r²SCAN run on Pb2ZrTiO6 (R3m) finished: hole eff. mass (directional harmonic avg.) = 0.658 m0
GGA-PBEsol run on monoclinic Pb₃ZrTi₂O₉ (lead zirconium titanium oxide) (Pm), -1% uniaxial strain along [010] finished: computed direct gap Eg,dir = 2.246 eV
GGA-PBE run on monoclinic CuCo₂AlO₄ (copper cobalt aluminum oxide) (C2/m), +1% biaxial strain in the (001) plane finished: volume per atom = 10.4 Å3/atom
r²SCAN run on SnZrS₂Se₂, 2D sheet, -0.5% biaxial strain in its plane finished: valence band maximum below the vacuum level = 6.51 eV
HSE run on ZrSe₂ (zirconium selenide), 2D sheet finished: valence band maximum below the vacuum level = 6.04 eV
HSE06@PBE run on InGaSe₂ (indium gallium selenide), 2D sheet, +4.8% biaxial strain in its plane finished: valence band maximum below the vacuum level = 6.17 eV
r²SCAN run on rhombohedral PtAgCu₂ intermetallic (R3̄m), +1.6% uniaxial strain along [0001] finished: computed bandgap = 0.00 eV
GGA-PBEsol run on tetragonal Sn₃SSe₂ (I4/mmm) finished: volume per atom = 25.5 Å3/atom
GGA-PBEsol run on CuAl3 (Pm-3m) finished: density of states within about 0.2 eV of the Fermi energy = 0.351 states/eV per atom, Hill-averaged shear modulus GH = 46.73 GPa, modulus of elasticity (Hill average) = 123.0 GPa, relative energy vs. the Cmmm polymorph = 5.27 meV atom⁻¹, Poisson's ratio (Hill) = 0.316, isotropic aggregate VP = 6.506 km/s
GGA-PBE run on monoclinic TlGeBrI₂ (Cm) finished: lowest optical phonon frequency at Γ (imaginary shown as negative) = 12.55 cm⁻¹
GGA-PBEsol run on tetragonal MnCo₄Ni₃ intermetallic (P4̄m2), +2% uniaxial strain along [001] finished: density of states within about 0.2 eV of the Fermi energy = 0.991 states/eV per atom, spin polarization around the Fermi energy = -38.15 %, largest local magnetic moment (spin contribution) = 3.056 μ_B, strain energy per atom = 2.078 meV atom⁻¹, longitudinal stress in uniaxial tension (+) or compression (−) = 3.222 GPa
GGA-PBEsol run on SiSn (Imm2), +2% uniaxial strain along [100] finished: length of lattice vector a = 4.304 Å, b = 4.245 Å, cell length c = 29.71 Å, density = 4.490 g cm⁻³, mean nearest-neighbor separation = 2.570 Å, distance from silicon to the closest atom in its first coordination shell = 2.468 Å
rigid-ion Morse (force field) run on orthorhombic GeSi₃O₈ (Immm), at 2 GPa (remark: without LO-TO splitting) finished: maximum zone-center phonon frequency (no LO-TO splitting) = 1044 cm⁻¹
r²SCAN run on trigonal InGaAs₂ (indium gallium arsenide) (P3m1), +1.5% biaxial strain in the (11-20) plane, other dimensions held (remark: without LO-TO splitting) finished: maximum zone-center phonon frequency (no LO-TO splitting) = 236 cm⁻¹
GGA-PBE run on orthorhombic HgCdTe₂ (mercury cadmium telluride) (Ima2) finished: configurational energy (P4̄m2 ordering taken as zero) = -0.386 meV atom⁻¹
DFT-LDA run on Li4TiO4 (Cmcm), +0.5% uniaxial strain along [001] finished: computed bandgap = 4.55 eV